Computed values

compound; system; theory; remark; result
α-quartz SiO2; F substituting for O complexed with F substituting for O (F_O–F_O), charge +1, spin 1/2, about C1 symmetry, nucleus: O with 2 Si at 1.59 to 1.63 Å, 1.59 Å from the atom with the most spin, the higher in isotropic coupling's size of 2 such; HSE06; this charge is never the stable one; "isotropic ¹⁷O hyperfine coupling a -48.6 MHz; axial ¹⁷O hyperfine coupling b (A∥ = a + 2b) -13.9 MHz; quadrupole coupling eQVzz/h of ¹⁷O -5.00 MHz; field-gradient asymmetry η 0.25; net spin on the atom (in its Voronoi cell) 0.083 electrons; net s spin on the atom (in its PAW sphere) 0.006 electrons"
monoclinic HfO2; Ti substituting for Hf complexed with a vacancy on the O sublattice (Ti_Hf–V_O), charge -1, spin 1/2, on the O site with 3 Hf at a mean 2.08 Å, about C1 symmetry, nucleus: O with 3 Hf at 2.10 to 2.22 Å and 1 Ti at 2.19 Å, 2.19 Å from the atom with the most spin; PBEsol on HSE06 geometries; -; "isotropic ¹⁷O hyperfine coupling a 2.71 MHz; axial ¹⁷O hyperfine coupling b (A∥ = a + 2b) 1.49 MHz; quadrupole coupling eQVzz/h of ¹⁷O 0.81 MHz; net spin on the atom (in its Voronoi cell) 0.019 electrons"
corundum (Al2O3); C substituting for Al complexed with a vacancy on the Al sublattice (C_Al–V_Al), charge +2, spin 2, about C1 symmetry, nucleus: O with 4 Al at 1.87 to 1.99 Å, 6.24 Å from the atom with the most spin; HSE06; the ground state is unsure; "isotropic ¹⁷O hyperfine coupling a -6.67 MHz; axial ¹⁷O hyperfine coupling b (A∥ = a + 2b) -5.86 MHz; quadrupole coupling eQVzz/h of ¹⁷O 3.22 MHz; field-gradient asymmetry η 0.62; net spin on the atom (in its Voronoi cell) 0.133 electrons; net s spin on the atom (in its PAW sphere) 0.004 electrons"